DFT results

We ran r²SCAN+rVV10 on P42/mnm GeO2(100) on P42/mnm MnO2(100) and found that its W_sep is 3.19 J/m², its minimum distance across the interface d_min is 1.90 angstrom and its interface dipole potential is 0.782 eV.
We ran r²SCAN+rVV10 on P63/mmc Ti2AlN(0001) on F-43m GaP(111)B and found that its minimum distance across the interface d_min is 2.39 angstrom and its interface dipole potential is -0.574 eV.
Experiment gives the interface of GaAs with HfO2 a valence band offset of 2.59 eV (GaAs's edge is the higher, film, HR-XPS core-level). Experiment gives the interface of HfO2 with GaAs a conduction band offset of 1.9 eV (in size). When a film of F-43m GaAs(110) on Fm-3m HfO2(110) is calculated with r²SCAN+rVV10 with HSE06 band edges, the valence-band offset (GaAs minus HfO2) is 3.17 eV and the conduction-band offset (GaAs minus HfO2) is -0.960 eV.
When Pnma LaLuO3(001) on R-3m NaYS2(10-14) is calculated with r²SCAN+rVV10 with HSE06 band edges, the valence-band offset (LaLuO3 minus NaYS2) is -0.957 eV and the conduction-band offset (LaLuO3 minus NaYS2) is 2.42 eV.
We ran r²SCAN+rVV10 on P-4m2 InGaAs2(100) [zincblende (110)] on I4/mmm Ba2PbO4(001) and found that its W_sep is 0.701 J/m², its minimum distance across the interface d_min is 1.77 angstrom and its interface dipole potential is 2.24 eV.
We ran HSE06 with spin–orbit coupling on Al0.9375Ga0.0625N/Al0.1875Ga0.8125N on GaN(0001) (remark: this method failed a lab check: barrier for holes) and found that its valence-band offset (Al0.9375Ga0.0625N minus Al0.1875Ga0.8125N) is -0.344 eV.
We ran r²SCAN+rVV10 on I4/mmm La2BiO2(101) on P63/mmc MoTe2(0001) (remark: this method failed a lab check: work of separation) and found that its W_sep is 0.554 J/m².
We ran r²SCAN+rVV10 on F-43m CdS(110) on I-42d CuInSe2(110) and found that its W_sep is 1.11 J/m², its minimum distance across the interface d_min is 2.25 angstrom and its interface dipole potential is 0.00251 eV.
When a TiN/BAs(001) stack is calculated with r²SCAN with HSE06 band edges (remark: this method failed a lab check: a barrier's change between two contacts on one III–V crystal; this method failed a lab check: a barrier's change between two nitrides or other such compounds on Si or Ge), the n-type Schottky barrier height is 1.69 eV and the p-type Schottky barrier height is 0.0728 eV.
When Imm2 Cu2SnTe3(101) on Fd-3m MgCu2(111), coincidence cell 2 is calculated with r²SCAN+rVV10, the W_sep is 1.60 J/m², the minimum distance across the interface d_min is 2.38 angstrom and the contact potential across the interface is -0.0519 eV.
We ran r²SCAN+rVV10 with HSE06 band edges on a film of Pnnm RuAs2(001) on I-42d CuGaSe2(101) and found that its valence-band offset (RuAs2 minus CuGaSe2) is 0.318 eV and its conduction-band offset (RuAs2 minus CuGaSe2) is -0.0481 eV.
When Ibam SiS2(110) on I-42d AgInSe2(101) is calculated with r²SCAN+rVV10, the W_sep is 0.225 J/m², the minimum distance across the interface d_min is 2.97 angstrom and the interface dipole potential is -0.487 eV.